Calculated properties

crystal	space group	system	theory	remark	result
α-cristobalite SiO2(101) surface with 4.9 single silanol groups per nm²	-	band of the scissor of CH2 bonded to C and O (2 modes per cell) at the reacting site after the step O-HfCl3* + glycol → O-HfCl2(OCH2CH2OH)* + HCl (earlier: HfCl4 binds at O-H and loses Cl as HCl), supercell cross-section 1.6 nm²	DFT-PBEsol	such values missed their lab check in r2SCAN+rVV10; another conformer than in r2SCAN+rVV10; the product may have lower forms	mean harmonic wavenumber weighted by IR intensity 1421 1/cm
HfZrO4 (hafnium zirconate)	Pc, monoclinic	pair made of a vacant Hf site and Si at the Hf position (Va_{Hf}–Si_{Hf}), polar orthorhombic phase, Hf and Zr in alternate (001) planes, charge -4, C1 symmetry, local vibrational mode: the highest of 3, mainly a stretch of O-Si	DFT-r2SCAN	its lab check passed, but had no case like this	harmonic vibrational wavenumber 1045 1/cm; ω_harm (defect ²⁸Si → ³⁰Si) 1032 1/cm; ¹⁸O-labelled mode wavenumber in the harmonic approximation (label replacing one ¹⁶O at 1.58 Å from the Si of the defect) 1012 1/cm
rock-salt magnesium monoxide	-	pair made of F at the O position and B at the Mg position (F_{O}–B_{Mg}), charge 0, Cs symmetry, local vibrational mode: the highest of 2	RPBE at r2SCAN's lattice	its lab check passed, but had no case like this	harmonic vibrational wavenumber 922 1/cm
ZB indium monophosphide	-	pair made of a vacant P site and Be at the In position (Va_{P}–Be_{In}), charge +2, C3v symmetry, local vibrational mode: the 2nd highest of 4 found about its light atoms	DFT-r2SCAN	the defect has a further local mode, which wasn't calculated; further local modes may be missing; less sure, as it changed much with one k-point; may lie within the host's longitudinal optical band	harmonic vibrational wavenumber 350 1/cm
adsorbate-free monoclinic HfO2(-111)	-	band of the umbrella of CH3 bonded to Si (3 modes per cell) at the reacting site after the step SiMe3Cl → SiMe3* + Cl*, supercell cross-section 1.3 nm²	rev-vdW-DF2	such values missed their lab check in r2SCAN+rVV10; the product may have lower forms	mean harmonic wavenumber weighted by IR intensity 1235 1/cm
Si(100)-(2×1) with 0.5 ML NH2 and 0.5 ML H (one of each on every dimer, NH2 all on one side of the row)	-	band of the Si-N stretch of NH bonded to Mo and Si (mixed with the Mo-N stretch of NH bonded to Mo and Si; the higher in wavenumber of 2 such; one mode per cell) at the reacting site after the step N-H* + MoO2Cl2 → N-MoO2Cl* + HCl, supercell cross-section 1.2 nm²	DFT-PBEsol	the product may have lower forms	ω_harm 848 1/cm
β-Si3N4(0001) functionalized with NH2 at 6.0/nm² and NH at 6.0/nm²	-	band of the Si-N stretch of NH2 bonded to Hf and Si (3 modes per cell) at the reacting site after the step N-H* + HfI4 → N-HfI3* + HI, supercell cross-section 1.5 nm²	DFT-PBEsol	such values missed their lab check in r2SCAN+rVV10; the product may have lower forms	mean harmonic wavenumber weighted by IR intensity 799 1/cm
wurtzite gallium mononitride	P6_3mc, hexagonal	pair made of P at the N position and Ca at the Ga position (P_{N}–Ca_{Ga}), charge 0, C3v symmetry, local vibrational mode: the highest of 2, 2-fold degenerate, in a phonon gap	PBEsol at r2SCAN's lattice	its lab check passed, but had no case like this	harmonic vibrational wavenumber 449 1/cm
alpha-quartz germanium(IV) oxide	P3_121, trigonal	pair made of Si at the Ge position and F at the O position (Si_{Ge}–F_{O}), charge +1, C1 symmetry, local vibrational mode: the highest of 9	RPBE at r2SCAN's lattice	its lab check passed, but had no case like this; may lie within the host's longitudinal optical band	harmonic vibrational wavenumber 992 1/cm
monoclinic ZrO2	P21/c	Sc on Zr's site next to Si on Zr's site, charge -1, C1 symmetry, local vibrational mode: the highest of 3	RPBE at r2SCAN's lattice	its lab check passed, but had no case like this	harmonic vibrational wavenumber 865 1/cm
amorphous InGaZnO4 with 6.9 OH/nm²	-	band of the antisymmetric Zn-O stretch of O bonded to Al and two Zn (mixed with the skeletal bend at Al bonded to two Cl and two O; one mode per cell) at the reacting site before the step O-AlCl2* + H2O → O-AlCl(OH)* + HCl (earlier: AlCl3 monomer binds at O-H and loses Cl as HCl), supercell cross-section 1.2 nm²	r2SCAN+rVV10	such values missed their lab check in r2SCAN+rVV10; one small patch, and a learned potential made the glass	ω_harm 474 1/cm; harmonic frequency of the deuterated isotopologue (D replacing H) 472 1/cm
bare iridium (111) substrate	-	band of the rock of CH2 bonded to C and Ir (mixed with the skeletal bend at C bonded to three C and Ru; twist of CH2 bonded to C and Ir; one mode per cell) at the reacting site after the step Ru(EtCp)2 → C14H17Ru* + H* (Ru(EtCp)2 dissociates at a C-H bond of an ethyl's CH3), supercell cross-section 1.0 nm²	DFT-PBEsol	such values missed their lab check in r2SCAN+rVV10; the product may have lower forms	ω_harm 737 1/cm
4H-SiC(0001) with one Si–OH bond at every outermost Si atom	-	band of the torsion of CH3 bonded to Si (mixed with the skeletal bend at Si bonded to three C and O; 2 modes per cell) at the reacting site after the step O-H* + SiMe3(NMe2) → O-SiMe3* + HNMe2, supercell cross-section 1.0 nm²	rev-vdW-DF2	an idealized termination; the product may have lower forms; less sure, as it couples to atoms that were held	mean harmonic wavenumber weighted by IR intensity 296 1/cm
bare copper (111) substrate	-	band of the symmetric N-C stretch of CH3 bonded to N (one mode per cell) at the reacting site after the step SiMe3(NMe2) → SiMe3* + NMe2*, supercell cross-section 0.9 nm²	rev-vdW-DF2	such values missed their lab check in r2SCAN+rVV10; the product may have lower forms	ω_harm 898 1/cm
alpha-germanium	-	substitutional Mg (Mg_{Ge}), at the measured lattice, charge -2, Td symmetry, local vibrational mode: the only one, 3-fold degenerate	DFT-r2SCAN	the cell may be too small	harmonic vibrational wavenumber 364 1/cm; harmonic frequency calculated in the 64-atom host supercell with one k-point 374 1/cm; harmonic mode frequency ω (defect Mg as ²⁶Mg instead of ²⁴Mg) 354 1/cm
AlN(10-10) fully covered with Al–OH and N–H groups (one adsorbate per top-layer Al or N)	-	band of the antisymmetric N-C stretch of CH3 bonded to N (3 modes per cell) at the reacting site after the step O-H* + Hf(NMe2)4 → O-Hf(NMe2)3* + HNMe2, supercell cross-section 0.9 nm²	r2SCAN+rVV10	noisy force constants; the product may have lower forms	mean harmonic wavenumber weighted by IR intensity 1171 1/cm; harmonic frequency of the deuterated isotopologue (D replacing H) 1167 1/cm